Simulation summary

pyrochlore indium pyrosilicate, +3.6% [001]/[110] shear strain by r²SCAN -> electron effective mass m* 0.30 mₑ
PbB₂ZrO₆ [R3̄, rhombohedral] by LAK (remark: doubtful) -> electron effective mass m* 1.19 mₑ